compound, space group, system, theory, remark, result
the gas-phase dissociation GaH(NMe2)2 → Ga(NMe2)2 + H, -, -, CCSD(T)//ωB97X-D3(BJ), not checked against measurements, bond dissociation energy at 0 K 3.52 eV
gas-phase ligand-exchange reaction SiH2ICH2CH3 + Zn(C2H5)2 → SiH2(CH2CH3)2 + Zn(C2H5)I, -, -, ωB97M-V//ωB97X-D3(BJ), not checked against measurements, reaction enthalpy at 298 K -99.0 kJ/mol; Gibbs energy of reaction at 100 °C and 1 bar -92.3 kJ/mol; Gibbs energy of reaction at 200 °C and 1 bar -90.6 kJ/mol; Gibbs energy of reaction at 300 °C and 1 bar -88.8 kJ/mol; Gibbs energy of reaction at 400 °C and 1 bar -87.0 kJ/mol
gaseous RuF(CO)2, -, name: dicarbonylfluororuthenium, G0W0@ωB97X-D3(BJ)//ωB97X-D3(BJ), not checked against measurements, "binding energy of occupied level 7 (counted from the highest, with levels of like energy grouped) 14.0 eV; binding energy of occupied level 8 (counted from the highest, with levels of like energy grouped) 16.0 eV; binding energy of occupied level 9 (counted from the highest, with levels of like energy grouped) 16.4 eV; binding energy of occupied level 10 (counted from the highest, with levels of like energy grouped) 16.7 eV; binding energy of occupied level 11 (counted from the highest, with levels of like energy grouped) 17.1 eV; binding energy of occupied level 12 (counted from the highest, with levels of like energy grouped) 19.6 eV"
"In-Ga-Zn oxide (amorphous, 5:1:3 metal atomic ratio)", -, "O atom (bonded to 3 In and 1 Zn; 2.96 Å from the defect) at interstitial H (charge -1; as a hydroxyl; nearest metals Zn at 2.4 Å, Zn at 2.5 Å, In at 2.7 Å, In at 3.0 Å and Zn at 3.1 Å)", r2SCAN, "such values missed their lab check; a learned potential made the glass; it may ionize in a larger cell; metals trap two of the electrons, and in HSE06 such forms are almost never as stable as charge +1", quadrupole coupling C_Q of ¹⁷O -2.72 MHz; field-gradient asymmetry η 0.08
"In-Ga-Zn oxide (amorphous, 2:3:1 metal atomic ratio)", -, "O atom (bonded to 2 In, 1 Ga and 1 Zn; 3.68 Å from the defect) at an O vacancy (charge 0; the missing O was bonded to 1 In and 2 Ga; nearest metals In at 1.6 Å, Ga at 1.8 Å, Ga at 2.1 Å, In at 2.9 Å and In at 3.6 Å)", r2SCAN, such values missed their lab check; a learned potential made the glass, quadrupole coupling C_Q of ¹⁷O 3.26 MHz; field-gradient asymmetry η 0.38
"Ge(SiH3)(OH)2-H + H2O2 reaction (aqueous Ge-H oxidation, cluster model of SiGe)", -, "1 M etchant, +3 explicit H2O, multi-step oxidation", ωB97M-V/SMD//B3LYP-D4, this method missed its lab check; the change with temperature is unreliable; ωB97M-V's barriers for Ge and SiGe are far above those from measured etch rates, "Gibbs energy barrier at 80 °C (largest rise from the reactants or any minimum reached first) 159.7 kJ/mol; log10 of the Eyring rate per bond in s⁻¹ (80 °C, 1 mol/L of etchant) -10.7"
surface reaction NH3(ads) + F(ads) → NH2(ads) + HF(ads) on Si/Ti-terminated Ti5Si3(0001), -, -, harmonic transition-state theory on optB88-vdW//rev-vdW-DF2, the same calculation in rev-vdW-DF2 missed its lab check on barriers; the program warned about an electronic state, "log10 of the forward rate constant in s⁻¹ (200 °C, per site at unit coverages) -8.3; log10 of the forward rate constant in s⁻¹ (300 °C, per site at unit coverages) -4.4; log10 of the forward rate constant in s⁻¹ (400 °C, per site at unit coverages) -1.7; log10 of the backward rate constant in s⁻¹ (300 °C, per site at unit coverages) 9.7"
wurtzite ZnO, "P63mc, #186", "Cu–Sn defect pair (CuZn–SnZn), most stable geometry for each charge state", HSE06, a doubtful electronic state; not checked against measurements, "change in formation energy at a hydrostatic volume change of -1.5% (charge +2, Fermi level at the valence band top) 162 meV; change in formation energy at a hydrostatic volume change of +1.5% (charge +2, Fermi level at the valence band top) -161 meV; change in formation energy at -2% biaxial strain in the (001) plane (charge +2, Fermi level at the valence band top) 275 meV; change in formation energy at +2% biaxial strain in the (001) plane (charge +2, Fermi level at the valence band top) -391 meV; change in formation energy at -1% strain under uniaxial stress along [100] in the most favourable orientation (charge +2, Fermi level at the valence band top) 61 meV; change in formation energy at +1% strain under uniaxial stress along [100] in the most favourable orientation (charge +2, Fermi level at the valence band top) -18 meV"
β-Ga2O3, C2/m, "vacancy of Ga next to interstitial H, on the Ga site with 4 O neighbours at a mean 1.84 Å, net spin 1 μB at charge -1 and 0 μB at charge -2, in a metastable form at charge -2", r2SCAN, the host also self-traps holes; such energies were too low in their lab check, vertical emission energy if radiative (hole capture at charge -2) 0.47 eV; vertical photoionization energy (hole release from charge -1) 2.53 eV
amorphous In-Ga oxide (In:Ga = 1:5), -, "O atom (bonded to 1 In and 2 Ga; 2.85 Å from the defect) at interstitial H (charge -1; as H on metal; nearest metals Ga at 1.6 Å, Ga at 2.9 Å, In at 3.4 Å, In at 3.4 Å and Ga at 3.5 Å)", LAK on r2SCAN geometries, such values missed their lab check; a learned potential made the glass; usually not the lowest form at this charge, quadrupole coupling C_Q of ¹⁷O 5.00 MHz
HfO2, "P42/nmc, #137", Ni substituting for Hf (NiHf), r2SCAN, -, unpaired electrons (charge +6) 2; unpaired electrons (charge +5) 1; unpaired electrons (charge +4) 0.0; unpaired electrons (charge -1) 3; unpaired electrons (charge -2) 2; unpaired electrons (charge -3) 1
(001)-oriented polar orthorhombic ZrO2 (space group Pca2_1) between short-circuited titanium-terminated TiN(111) electrodes, -, "8 cation planes thick, rock-salt TiN strained to fit the film, abrupt single-domain model, polarization counted from cubic fluorite, with 1/2 H added for each outermost cation at its top interface", r2SCAN+rVV10, not checked against measurements, energy difference between the polarities (polarized up minus down) -0.14 J/m²; voltage on the top electrode that makes both polarities equally stable (to first order) 0.14 V
"breaking of the Si-N bond in a cluster model of SiBN, SiF3-NHBH2, on reaction with F⁻ in the aqueous phase", -, "3 extra explicit H2O, [etchant] = 1 M, associative pathway", LC-ωPBE-D3(BJ)/SMD//B3LYP-D4, "this method missed its lab check; no saddle was found, so a constrained structure stands in for it", "Gibbs energy of the first transition state relative to the separated reactants (Si-F forms, 25 °C) 25.3 kJ/mol"
wurtzite AlN, "P63mc, #186", "Co substituting for Al (CoAl), charge +1, spin 5/2, about C3v symmetry, nucleus: N with 1 Co at 1.90 Å and 3 Al at 1.92 Å, 1.9 Å from the atom with the most spin, mean of 4 alike", r2SCAN on HSE06 geometries, in a test radical the isotropic part was over 25% off the all-electron value, isotropic ¹⁴N hyperfine coupling a 7.54 MHz; axial ¹⁴N hyperfine coupling b (A∥ = a + 2b) 1.61 MHz
gas-phase reaction of SnCl4 with CH3CH(CH3)OH to form Sn(CH3CH(CH3)O)Cl3 by proton transfer and HCl elimination, -, -, ωB97X-D3(BJ), -, Sn-Cl distance (reacting bond in the first reactant) 2.28 Å; Sn-Cl Mayer bond order (reacting bond in the first reactant) 1.04; Hirshfeld charge on the Sn in the first reactant 0.56 e; H-O distance (reacting bond in the second reactant) 0.96 Å; H-O Mayer bond order (reacting bond in the second reactant) 0.98
nitrided SiO2 on 4H-SiC(11-20), -, N atom (bonded to 3 Si at 1.75 to 1.77 Å; 3.6 Å from the defect's centre; 0.9 Å into the 4H-SiC from the interface) at interstitial H (charge -1; 3.8 Å into the 4H-SiC from the interface) in a stack, r2SCAN ΔSCF on HSE06 geometries, atoms' shifts narrowly missed their lab check; one small model of the interface, "core-level N 1s binding energy (from the valence band maximum of 4H-SiC, calibrated to one measured line) 395.88 eV"
the aqueous cleavage of the Sc-O bond of Sc(OH)F(H2O)-OSc(OH)2(H2O) (a cluster model of Sc2O3) by HF with H3O⁺, -, "3 further explicit waters, etchant at 1 mol/L, its parts already together, a path on which the metal first binds the new group", ωB97M-V/C-PCM//B3LYP-D4, "this method missed its lab check; includes the metal's uptake of water; the metal may hold too few waters; forms with a further bridge, which can be much lower, were left out", "Gibbs energy of the reactant complex relative to the separated reactants (25 °C) -209.9 kJ/mol; Gibbs energy of the second transition state relative to the separated reactants (Sc-O breaks, 25 °C) -205.9 kJ/mol"
missing O atom near the interface of amorphous Al2O3 with amorphous SiO2, -, "0.9 Å into the amorphous SiO2 from interface 1, total charge 0, reaction: Si-Si + H2O → Si-OH + H-Si", r2SCAN, one path at one site in one model; an end point may not be fully relaxed; not checked against measurements, energy of the initial state relative to the neutral site alone and H2O in the gas -0.33 eV
thermal ALD of Pt on Pt(111) using Pt(CH3)2(CO)2 and O3, -, "doses: 10 Pa for 2 s then 100 Pa for 10 s, with 5 s purges", a mean-field microkinetic model on RPBE//rev-vdW-DF2 (worse than guessing on published processes), "this model missed its lab check; the model has no sink for the precursor's carbon, so any that stays limits growth; saturation is unsure, as dense layers rebuild the surface; etching; that may be false, as this functional puts deposition too far uphill; the outcome rests on a by-product's vapour pressure, which is very unsure; etching may be this functional's error", net Pt growth per cycle (200 °C) -21000 atoms/nm²; net Pt growth per cycle (300 °C) -4.6e+06 atoms/nm²
orthorhombic ZrPbO3, -, "Co substituting for Zr (CoZr), chemical potentials referenced to the elemental phases", r2SCAN with HSE06 band edges, not checked against measurements, formation energy with Fermi level in mid gap 7.67 eV; most stable charge with Fermi level in mid gap -2 e
Co(EtCp)2 adsorbed on Si-terminated CoSi2(111) precovered with 2.7 N(CH3)2 per nm², -, 1.49 nm² cell, rev-vdW-DF2, -, longest C-C bond length within the adsorbate 1.53 Å; longest Co-C bond length within the adsorbate 2.08 Å
reaction Zr(CH3C(CH2)CH3)I3* → ZrI3* + CH3C(CH2)CH3* on Al-terminated D023-ZrAl3(110), -, -, r2SCAN+rVV10//rev-vdW-DF2, this method puts whole depositions too far uphill, reaction energy (each species adsorbed separately) 0.37 eV
rock salt PbSe, -, Nb substituting for Pb (NbPb), r2SCAN+rVV10, the spin is unsure, "unpaired electrons (charge +3) 0.0; unpaired electrons (charge +2) 1; local moment on the Nb atom (charge +2, in its PAW sphere) 0.82 μB"
"aqueous conversion of [Ta(C7H4O3)(OH)3(H2O)] (distorted octahedral, singlet, ligand bound by 1 carboxyl O and 1 phenolic O) to [Ta(C7H5O3)(OH)4(H2O)] (octahedral, singlet, ligand bound by 1 carboxyl O, protonated at phenolic O)", -, "balanced by liquid water; ligand, in any protonation state: salicylate", PBE0-D3(BJ)/SMD//B3LYP-D4 with no outer waters, not checked against measurements, standard Gibbs energy change at 25 °C 14.4 kJ/mol